Calculated properties

LiGeBiSe3 (space group P3m1) by AM05 → calculated bandgap 0.87 eV